r2SCAN+rVV10 gives BrF3 [P212121] a strongest Raman mode frequency of 625 cm^-1, a Raman efficiency of the most intense line above 50 cm⁻¹ of 357.6 10⁻⁹ per cm and steradian, a Raman efficiency summed over all non-longitudinal modes above 50 cm⁻¹ of 1385.7 10⁻⁹ per cm and steradian, an area fraction of the most intense Raman band among all bands above 50 cm⁻¹ (excluding longitudinal modes) of 26 % and an ω_max(Γ) without LO-TO splitting of 640 cm^-1.

r2SCAN+rVV10 gives orthorhombic Cs3SbSe4 [Cmc2_1] a strongest Raman mode frequency of 204 cm^-1, a Raman efficiency of the most intense line above 50 cm⁻¹ of 1187.0 10⁻⁹ per cm and steradian, a Raman efficiency summed over all non-longitudinal modes above 50 cm⁻¹ of 2551.8 10⁻⁹ per cm and steradian, an area of the dominant Raman line normalised to that of the whole spectrum of 47 % and an ω_max(Γ) without LO-TO splitting of 253 cm^-1.

r2SCAN+rVV10 gives orthorhombic auric fluoride [P2_12_12_1] a strongest Raman mode frequency of 619 cm^-1, a Raman efficiency of the most intense line above 50 cm⁻¹ of 757.1 10⁻⁹ per cm and steradian, a Raman efficiency summed over all non-longitudinal modes above 50 cm⁻¹ of 3243.0 10⁻⁹ per cm and steradian, an area fraction of the most intense Raman band among all bands above 50 cm⁻¹ (excluding longitudinal modes) of 23 % and an ω_max(Γ) without LO-TO splitting of 637 cm^-1.

r2SCAN+rVV10 gives marcasite-type iron diselenide [Pnnm] a strongest Raman mode frequency of 197 cm^-1, a Raman efficiency of the most intense line above 50 cm⁻¹ of 38479.4 10⁻⁹ per cm and steradian, a Raman efficiency summed over all non-longitudinal modes above 50 cm⁻¹ of 45916.8 10⁻⁹ per cm and steradian, an area fraction of the most intense Raman band among all bands above 50 cm⁻¹ (excluding longitudinal modes) of 84 % and an ω_max(Γ) without LO-TO splitting of 324 cm^-1.

r2SCAN+rVV10 gives orthorhombic WO2Cl2·H2O [Pmn2_1] a strongest Raman mode frequency of 636 cm^-1, a Raman efficiency of the most intense line above 50 cm⁻¹ of 3011.9 10⁻⁹ per cm and steradian, a Raman efficiency summed over all non-longitudinal modes above 50 cm⁻¹ of 8535.1 10⁻⁹ per cm and steradian, an area fraction of the most intense Raman band among all bands above 50 cm⁻¹ (excluding longitudinal modes) of 35 % and an ω_max(Γ) without LO-TO splitting of 3744 cm^-1.

r2SCAN+rVV10 predicts that orthorhombic TeOF2 [P2_12_12_1] has a strongest Raman mode frequency of 691 cm^-1, a Raman efficiency of the most intense line above 50 cm⁻¹ of 227.5 10⁻⁹ per cm and steradian, a Raman efficiency summed over all non-longitudinal modes above 50 cm⁻¹ of 1181.9 10⁻⁹ per cm and steradian, an area fraction of the most intense Raman band among all bands above 50 cm⁻¹ (excluding longitudinal modes) of 19 % and an ω_max(Γ) without LO-TO splitting of 843 cm^-1.

DFT-r2SCAN gives monoclinic NaLiMgGeO4 [Pc] a strongest Raman mode frequency of 764 cm^-1, a Raman efficiency of the most intense line above 50 cm⁻¹ of 41.8 10⁻⁹ per cm and steradian, a Raman efficiency summed over all non-longitudinal modes above 50 cm⁻¹ of 130.5 10⁻⁹ per cm and steradian, an area fraction of the most intense Raman band among all bands above 50 cm⁻¹ (excluding longitudinal modes) of 32 % and an ω_max(Γ) without LO-TO splitting of 785 cm^-1.